DFT results

Compound	Space group	System	Theory	Result
ordered Ga<sub>1.5</sub>Al<sub>0.5</sub>O<sub>3</sub>	No. 146	+1% (0001) biaxial strain	DFT-LDA	V/N 9.4 Å³/atom
PbZnSiS4	R3m	at 3 GPa	PBE+D3(BJ)	DOS within ~0.2 eV of E<sub>F</sub> 0.276 states/eV per atom
CN<sub>3</sub>Nb<sub>2</sub>Ta<sub>2</sub>	No. 156	+1.5% (0001) biaxial strain	SCAN	DOS within ~0.2 eV of E<sub>F</sub> 0.258 states/eV per atom
CsKO	F-43m	-	MACE-MPA-0 (machine-learned potential)	wavenumber of the lowest-lying optical phonon at the Brillouin zone centre (negative if imaginary) 122.6 cm-1